Calculated properties

r2SCAN+rVV10 run on a single Zr adatom on bare InP(110) (remark: the adatom is metastable, as it's lower once it enters or rearranges the surface; it lies within the top layers, so is no ordinary adatom) finished: minimum adatom–P distance in the ground-state adsorption geometry = 2.52 Å, adsorption height at the most stable site, measured from the clean surface's topmost atom = -0.09 Å, atoms-in-molecules (AIM) charge at the lowest-energy site = 1.52 e, adatom spin moment magnitude (Hirshfeld) at the preferred adsorption site = 0.00 Bohr magnetons